| Crystal | Space group | System | Theory | Remark | ΔEf [eV] |
|---|---|---|---|---|---|
| Al4HfZrC5 | R3m | neutral carbon monovacancy (VC) (site 1 of 5), vs. pure elements, 33 atoms/cell | PET-MAD-S 1.6 (machine-learned potential) | - | 1.2 |
| α-quartz SiO2 | P3221 | neutral O vacancy, 27-atom cell, O-rich | TPSS | doubtful: it includes the strain energy of another functional's geometry | 5.2 |